compound  system  method  remark  result
added nitrogen atom in amorphous Ti₃₅Al₁₅N₅₀  one model cell, saddle point controlling the easiest unbounded migration path, neighbouring Al (1.87 Å) and Ti (1.87, 2.30, 2.36 Å), no ZPE  RPBE on rescaled r2SCAN geometries  not checked against measurements; an unconverged hop may be higher; exchange with the host's own atoms wasn't searched, and may be easier; for H in metallic glasses such barriers are mostly above the measured ones; a learned potential made the glass  activation energy for permeation per atom relative to N₂ gas 2.21 eV; diffusion activation energy 3.50 eV
added fluorine atom in amorphous Ru₃₇Ta₃₇N₂₆  single configuration, highest saddle point along the easiest infinite (percolating) pathway, Ta/Ta/Ru neighbours at 2.07/2.12/2.17 Å, no zero-point correction  PBEsol on rescaled r2SCAN geometries  not checked against measurements; for H in metallic glasses such barriers are mostly above the measured ones; a learned potential made the glass  activation energy for permeation per atom relative to F₂ gas -0.28 eV
added oxygen atom in amorphous Ti₃₈B₂₅N₃₇  single cell, highest saddle of the easiest percolating path, neighbours B 1.39, Ti 1.92, Ti 1.99 Å, no ZPE  r2SCAN  not checked against measurements; a cell of the glass isn't fully settled; the settled glass's own saddles weren't calculated, which makes the barrier unsure; for H in metallic glasses such barriers are mostly above the measured ones; a learned potential made the glass  per-atom activation energy of the permeation coefficient with spin-triplet O₂ gas as the reference -1.83 eV; diffusion activation energy 2.96 eV
an extra F atom in amorphous Ta4N  in one cell, at the highest saddle of the easiest endless path, with nearby atoms Ta 2.11, Ta 2.15, Ta 2.25, Ta 2.34 Å away, without zero-point energy  PBEsol on rescaled r2SCAN geometries  not checked against measurements; for H in metallic glasses such barriers are mostly above the measured ones; a learned potential made the glass  activation energy for permeation per atom relative to F₂ gas -0.84 eV; diffusion activation energy 2.43 eV
an extra B atom in amorphous Ti35Si22N43  mean over cells, without zero-point energy  PBEsol on rescaled r2SCAN geometries  not checked against measurements; an unconverged hop may be higher; for H in metallic glasses such barriers are mostly above the measured ones; a learned potential made the glass  apparent activation energy of permeation per atom, α-rhombohedral B reference 1.87 eV
added fluorine atom in amorphous Ta₇₅Si₂₅  one model cell, bottleneck saddle of the easiest infinite path, saddle neighbours Ta 2.08/2.11/2.16/2.63 Å, ZPE not included  RPBE on rescaled r2SCAN geometries  not checked against measurements; for H in metallic glasses such barriers are mostly above the measured ones; a learned potential made the glass  activation energy for permeation per atom relative to F₂ gas -0.11 eV; diffusion activation energy 1.55 eV
added oxygen atom in amorphous Ta₃₉Al₁₄N₄₇  zero-point energy omitted, average of the model structures  RPBE on rescaled r2SCAN geometries  not checked against measurements; a lower path may have been missed; an unconverged hop may be higher; for H in metallic glasses such barriers are mostly above the measured ones; a learned potential made the glass  per-atom activation energy of the permeation coefficient with spin-triplet O₂ gas as the reference -1.54 eV
added nitrogen atom in amorphous Ta₇₅Si₂₅  one periodic cell, bottleneck saddle of the easiest infinite path, local environment Si (1.82 Å), Ta (2.12, 2.14, 2.36, 2.44, 2.65 Å), ZPE-uncorrected  PBEsol on rescaled r2SCAN geometries  not checked against measurements; for H in metallic glasses such barriers are mostly above the measured ones; a learned potential made the glass  activation energy for permeation per atom relative to N₂ gas -0.69 eV